Within HSE06 with spin-orbit coupling where it matters, 2H-LiNbS2 (space group P63/mmc) (carriers: both) is found to have an effective mass of electrons of 0.56 mₑ.

InI (space group P63/mmc) (carriers: electrons) was studied in HSE06 with spin-orbit coupling where it matters, where its effective mass of electrons equals 0.26 mₑ.

Within r2SCAN meta-GGA, BiCaS2I (space group C2/m, #12) is found to have an effective mass of electrons of 0.46 mₑ.

Na2Sb4O7 (space group C2/c, #15) was studied in r2SCAN meta-GGA, where its effective mass of electrons equals 1.18 mₑ.

Within r2SCAN meta-GGA, NaSbO3 (space group R-3c) is found to have an effective mass of electrons of 0.47 mₑ.

In experiments on ZnAs2 (P21/c), the electron mass is 0.35 m_e (monoclinic). Within r2SCAN meta-GGA, monoclinic zinc diarsenide is found to have an effective mass of electrons of 0.17 mₑ.

Within r2SCAN meta-GGA, CrNaGeS4 (space group Pm, #6) is found to have an effective mass of electrons of 0.92 mₑ.

BiIBr2 (space group C2/m, #12) was studied in r2SCAN+D4, where its effective mass of electrons equals 0.59 mₑ.

cadmium orthosilicate (Cd2SiO4) (space group I4/mmm, #139) was studied in r2SCAN meta-GGA, where its effective mass of electrons equals 0.29 mₑ.

In the lab, SnO2 (P42/mnm) shows an electron mass of 0.3 m_e (density-of-states). Within r2SCAN meta-GGA, rutile SnO2 (space group P42/mnm) is found to have an effective mass of electrons of 0.22 mₑ.

NaCdP (space group Pnma) was studied in r2SCAN meta-GGA, where its effective mass of electrons equals 0.08 mₑ.

Ga2Si2O7 (space group C2/m, #12) was studied in r2SCAN meta-GGA, where its effective mass of electrons equals 0.41 mₑ.